According to r²SCAN, Rb3Ta3O6(BO3)2 (P-62m) has an electron effective mass of 0.61 m₀.
According to r²SCAN, Tb3ONSe2 (C2/m) has an electron effective mass of 0.98 m₀.
At the r²SCAN level, AlTlP₂S₇ (C2, #5) shows an electron effective mass of 0.83 m₀.
At the r²SCAN+U level, epsilon-diiron trioxide shows an electron effective mass of 12.00 m₀.
According to r²SCAN+rVV10, VCs₄S₄ (P4₂/nmc, #137) has an electron effective mass of 4.90 m₀.
At the r²SCAN level, Ca₃SeO₆ (P2₁/c, #14) shows an electron effective mass of 1.10 m₀.
At the r²SCAN level, Ca₅Li₂F₁₂ (C2/m, #12) shows an electron effective mass of 0.64 m₀.
According to r²SCAN+rVV10, Bi₂TeSe₂ (Immm, #71) has an electron effective mass of 0.11 m₀.
According to r²SCAN, BiInIr₂Nb₂ (I4̄2d, #122) has an electron effective mass of 0.34 m₀.
At the r²SCAN level, LiNa₅Cl₆ (C2/m, #12) shows an electron effective mass of 0.42 m₀.
According to r²SCAN, IrRbS₂ (R3̄m, #166) has an electron effective mass of 0.42 m₀.
At the r²SCAN level, CaB₄O₇ (calcium tetraborate) (Pmn2₁, #31) shows an electron effective mass of 2.20 m₀.
At the r²SCAN+rVV10 level, Nb3I7Cl (P3m1) shows an electron effective mass of 5.80 m₀.
According to r²SCAN, CaF2 (P42/mnm) has an electron effective mass of 0.61 m₀.
At the r²SCAN level, PuHgAgO₅ (C2/c, #15) shows an electron effective mass of 3.70 m₀.
At the r²SCAN+rVV10 level, PbCaNa₂Cl₆ (R3, #146) shows an electron effective mass of 1.50 m₀.